First-principles data

We ran PBEsol on mercury zinc telluride (HgZnTe2) (R3m) (shear strain of +4.5% between the [1-100] and [0001] directions) and found that its strain energy is 3.125 meV/atom and its shear stress is 0.714 GPa.
We ran LDA on Zn2SSe (R3m) and found that its mass per unit volume is 4.982 g/cm^3, its mean distance to the closest neighbouring atom is 2.326 Å, its lattice parameter a is 3.847 Å, its cell length c is 18.87 Å and its mean bond length between the Zn site and its 4 nearest neighbours is 2.357 Å.
When Cr3Ir intermetallic (Pm-3n) is calculated with PET-MAD-S 1.6 (machine-learned potential) (remark: without LO-TO splitting), the ω_max(Γ) is 227 cm^-1.
When NaAgTe (P4/nmm) is calculated with LDA, the ΔEf is -0.52 eV/atom.
We ran HSE06@PBE on GeSi3 (Pmn2_1) (-1.5% equibiaxial strain in (010)) and found that its calculated min. direct gap is 0.898 eV.
We ran LDA on carborundum (P-6m2) and found that its second-order elastic constant C33 is 559.6 GPa, its second-order elastic constant C44 is 113.0 GPa, its Poisson's ratio from the Hill-averaged bulk and shear moduli is 0.178, its polycrystalline longitudinal sound velocity is 11.77 km/s, its speed of sound (shear waves, polycrystal) is 7.369 km/s and its Debye characteristic temperature from elastic data is 1099 K. When SiC (3C, F-43m) is measured, the Debye temperature is 1200 K (300 K). When SiC (4H, P63mc) is measured, the Poisson's ratio is 0.14 (single crystal, 298 K). When SiC (phase not stated) is measured, the longitudinal speed of sound is 11400 m/s and the transverse speed of sound is 7.52 km/s (ceramic, 293 K, sintered).
When GaAl7 intermetallic (P4/mmm) is calculated with PET-OMAD-S (machine-learned potential), the bulk modulus is 79 GPa.
When a sheet of MnBiSbS4 is calculated with PBEsol (remark: doubtful), the VBM depth below vacuum is 5.18 eV.